Simulation summary

Formula & Space group & Case & Functional & Calculated E_gap [eV] \\
\hline
YNiSiN & - & (100)-oriented film, thickness: approx. 7 Å, indexing: ordered cell, substitution: Fe for outermost Ni & DFT-LDA & 0.00 \\
Ta₂RuN₃ & P6̄2m, No. 189 & (101̄0) face, t_film = 4.4 Å & HSE & 0.00 \\
Zr₂ZnN & R3̄m, No. 166 & (112̄0) face, t_film = 9.8 Å & HISS+SOC & 0.00 \\
Mn₃Ni & P6₃/mmc, No. 194 & (0001) face, t_film = 7.8 Å & GGA-PBEsol & 0.00 \\
RhAsTe & P213 & - & HSE & 1.04 \\
LiCrBr4 & P2/m & sheet, 1 layer & TASK & 0.91 \\
W₃RuIr₂ & P4/mmm, No. 123 & (101) face, t_film = 8.0 Å & TM & 0.00 \\
TeSeO₄ & C222₁, No. 20 & - & HSEsol & 3.95 \\